crystal  method  bulk modulus K [GPa]
wurtsalt ZrZnN$_2$  r2SCAN meta-GGA  193